Calculated properties

Calculations on an arsenic atom occupying a sulfur lattice site (AsS) (site 2 of 3) in Sn2S3Se (Imm2, orthorhombic) (1-in-12 replacement) with r2SCAN meta-GGA yield a computed maximum gap around the Fermi energy of 0.449 eV and a computed ε(lowest unoccupied) − ε(highest occupied) of 0.000 eV. With DFT (PBEsol), we obtain for the (100) surface of MnFeGe4 (I422) (11.7 Å film) a D(E) averaged from about 0.2 eV below to about 0.2 eV above EF of 0.656 states/eV per atom, a spin polarization near EF of -23.36 % and a highest spin magnetic moment among all atomic sites of 2.814 μB.